Task: estimate the vdW-DF2 result for Ru7Rh in P-6m2.
Answer: volume per atom 14.9 Å^3/atom

Task: estimate the HSE06 hybrid DFT result for CoAlSi in P21/m (at 3 GPa).
Answer: volume per atom 13.0 Å^3/atom

Q: What does GGA-PBEsol give for orthorhombic ZrNb2 in No. 69 (remark: doubtful: it relaxed to a cell whose proportions differ from the given one's by over 8%)?
A: The volume per atom is 19.0 Å^3/atom.

Q: What does optPBE-vdW give for rhombohedral La2CuZn in No. 160?
A: The volume per atom is 26.6 Å^3/atom.